Computed values

Experimentally, AlAs (cubic, F-43m) has a density of 3.76 g/cm³ (300 K). r2SCAN meta-GGA predicts that wurtzite AlAs (space group P63mc) has a volumetric mass density of 3.696 g/cm3, a mean nearest-neighbor separation of 2.456 Å, a cell parameter a of 4.006 Å, a length of lattice vector c of 6.589 Å and a mean bond length between the Al site and its 4 nearest neighbours of 2.459 Å.
DFT (PBE) predicts that VNb5N6 (space group P-6m2) has a volumetric mass density of 7.980 g/cm3, a mean nearest-neighbor separation of 2.183 Å, a cell parameter a of 2.957 Å, a length of lattice vector c of 16.47 Å and a mean bond length between the V site and its 6 nearest neighbours of 2.127 Å.
DFT (PBEsol) predicts that half-Heusler MgCuBi ((110) plane strained biaxially by +2.25%) has a volumetric mass density of 7.546 g/cm3, a mean nearest-neighbor separation of 2.746 Å, a d_min(Bi–first shell) of 2.745 Å, a maximum first-shell bond length around bismuth of 2.793 Å and an out-of-plane strain normal to (110) of -1.738 %.
DFT (PBEsol) gives NaLaAlTaO6 (space group F-43m) a volumetric mass density of 6.773 g/cm3, a mean nearest-neighbor separation of 2.060 Å, a cell parameter a of 7.702 Å and a mean bond length between the Al site and its 6 nearest neighbours of 1.884 Å.
DFT (PBE) predicts that Ta5CrN6 (space group P-31m) has a volumetric mass density of 13.68 g/cm3, a mean nearest-neighbor separation of 2.195 Å, a cell parameter a of 5.023 Å, a length of lattice vector c of 5.784 Å and a mean bond length between the Cr site and its 6 nearest neighbours of 2.178 Å.
DFT (PBEsol) predicts that GaAlO3 (space group R3c) has a volumetric mass density of 5.280 g/cm3, a mean nearest-neighbor separation of 1.885 Å, a cell parameter a of 4.888 Å, a length of lattice vector c of 13.20 Å and a mean bond length between the Ga site and its 6 nearest neighbours of 2.003 Å.
rVV10 predicts that AlBP2 (space group P-6m2) has a volumetric mass density of 1.893 g/cm3, a mean nearest-neighbor separation of 2.113 Å, a cell parameter a of 3.660 Å, a length of lattice vector c of 7.541 Å and a mean bond length between the P site and its 3 nearest neighbours of 2.113 Å.
DFT (PBEsol) gives Y2F3Cl3 (space group P-6m2) a volumetric mass density of 4.264 g/cm3 and a cell parameter a of 4.414 Å.
As measured, NiGa (Pm-3m) has a = 2.87 Å (B2). DFT (PBEsol) predicts that B2 NiGa (space group Pm-3m) has a volumetric mass density of 8.990 g/cm3, a mean nearest-neighbor separation of 2.488 Å, a cell parameter a of 2.873 Å and a mean bond length between the Ga site and its 8 nearest neighbours of 2.488 Å.
r2SCAN meta-GGA predicts that TaNb5Bi6 (space group Cm) has a volumetric mass density of 11.43 g/cm3, a mean nearest-neighbor separation of 2.874 Å, a cell parameter a of 13.11 Å, a lattice parameter b of 3.827 Å, a length of lattice vector c of 11.50 Å and a conventional unit cell angle β of 107.0 degrees.
DFT (PBE) gives NaRbAu2 (space group Fm-3m) a volumetric mass density of 6.870 g/cm3, a mean nearest-neighbor separation of 3.404 Å, a cell parameter a of 7.861 Å and a mean bond length between the Na site and its 8 nearest neighbours of 3.404 Å.
In experiments on Mg (hex, P63/mmc), the density is 1.74 g/cm³. DFT (PBE) gives elemental magnesium (space group Im-3m) a volumetric mass density of 1.773 g/cm3, a mean nearest-neighbor separation of 3.092 Å, a cell parameter a of 3.571 Å and a mean bond length between the Mg site and its 8 nearest neighbours of 3.092 Å.
DFT (PBE) predicts that MnPtNi2 (space group P2/m) has a volumetric mass density of 11.81 g/cm3, a mean nearest-neighbor separation of 2.605 Å, a cell parameter a of 4.440 Å, a lattice parameter b of 2.727 Å, a length of lattice vector c of 4.485 Å and a conventional unit cell angle β of 108.0 degrees.
DFT (PBE) gives InGaAs2 (space group P3m1) a volumetric mass density of 5.198 g/cm3, a mean nearest-neighbor separation of 2.543 Å, a cell parameter a of 4.212 Å, a length of lattice vector c of 6.954 Å and a mean bond length between the As site and its 4 nearest neighbours of 2.590 Å.
Experiment gives unstrained ZnCr2O4 (spinel, Fd-3m) a density of 5.393 g/cm³ (X-ray density). DFT (PBEsol) gives spinel zinc chromite ((001) plane strained biaxially by -1.2%) (remark: not the ground state) a volumetric mass density of 5.478 g/cm3, a mean nearest-neighbor separation of 1.964 Å, a d_min(Zn–first shell) of 1.960 Å, a maximum first-shell bond length around zinc of 1.960 Å and an out-of-plane strain normal to (001) of 1.345 %.
In experiments on WN (P-6m2), the density is 15940 kg/m³ (hexagonal) and a = 2.899, c = 2.832 Å (MoC type, hexagonal). DFT (PBE) gives δ-tungsten mononitride a volumetric mass density of 15.83 g/cm3, a mean nearest-neighbor separation of 2.205 Å, a cell parameter a of 2.867 Å, a length of lattice vector c of 2.914 Å and a minimum W–neighbor distance d_min of 2.205 Å.